First-principles data

LDA predicts that Zn2Hg2S2TeSe in Pm has a theoretical band gap of 0.00 eV. optB88-vdW predicts that the (10-10) face of AuCuSn2 in P-3m1 (3.7-Å-thick slab) has a theoretical band gap of 0.00 eV. PW91 gives Ti6TaNbSi8 in Cmmm an average DOS within approximately ±0.4 eV of the Fermi level of 0.590 states/eV per atom. r²SCAN gives PdAu2 in I4/mmm (remark: doubtful) an average DOS within approximately ±0.2 eV of the Fermi level of 0.347 states/eV per atom. r²SCAN gives the (100) face of epsilon-Ag3Sn in Pmmn (7.2-Å-thick slab) an average DOS within approximately ±0.2 eV of the Fermi level of 0.284 states/eV per atom. MS2 gives the (111) face of purple plague (gold dialuminide) in Fm-3m (10.4-Å-thick slab) (remark: doubtful: it includes the strain energy of another functional's geometry) a surface energy of 1.29 J m-2. r²SCAN predicts that the (11-20) face of SnSeTe in P3m1 (6.2-Å-thick slab) has a vacuum work function of 5.04 eV. r²SCAN+D3(BJ) predicts that Te2Se in C2 has a calculated density of 5.880 g cm⁻³, an avg. NN distance rNN of 2.634 Å, an average distance d_avg from Te to the 2 nearest atoms of 2.727 Å and an average distance d_avg from Se to the 2 nearest atoms of 2.634 Å.